HSE predicts that a Mg-for-Zn substitution (Mg(Zn)) in stannite CZGeSe (1 of 4 replaced) has a calculated HOMO-LUMO gap of 0.912 eV.
HSE gives a neutral Si-site vacancy (V(Si)) (next to 2 Ge and 2 Si) in ordered Ge0.4Si0.6 (space group I4_1) (simulation box of 40 atoms) a calculated HOMO-LUMO gap of 0.000 eV.